Calculated properties

Formula; Case; Functional; Remark; Result
amorphous InGaZnO4 with a low mass density of 4.75 g cm⁻³; "O atom (bonded to 1 In, 1 Ga and 1 Zn; 3.46 Å from the defect) at an O vacancy holding two H (charge +2; as one H on metal and a hydroxyl; the missing O was bonded to 1 Ga and 2 Zn; nearest metals Ga at 1.8 Å, Zn at 2.5 Å, Zn at 2.8 Å, In at 3.1 Å and Ga at 3.7 Å)"; LAK on r2SCAN geometries; "such values missed their lab check; a learned potential made the glass"; ¹⁷O quadrupole coupling C_Q (eQV_zz/h) 4.07 MHz
glassy Ga2O3; O atom (bonded to 3 Ga at 1.87 to 2.07 Å), quenched, defect-free, sample ID 4; DFT (r2SCAN); "such values missed their lab check; a learned potential made the glass"; "¹⁷O quadrupole coupling C_Q (eQV_zz/h) 5.84 MHz; quadrupolar asymmetry parameter η_Q 0.72"
amorphous In-Ga-O with In:Ga = 3:1; O atom (bonded to 4 In at 2.14 to 2.40 Å), quenched, defect-free, sample ID 4; LAK on r2SCAN geometries; "such values missed their lab check; a learned potential made the glass"; ¹⁷O quadrupole coupling C_Q (eQV_zz/h) 3.17 MHz
a-InGaZnO (In:Ga:Zn = 4:2:3); O atom (bonded to 1 In and 2 Ga at 1.85 to 2.14 Å), quenched, defect-free, sample ID 6; r2SCAN with semicore states; "such values missed their lab check; a learned potential made the glass"; ¹⁷O quadrupole coupling C_Q (eQV_zz/h) 4.84 MHz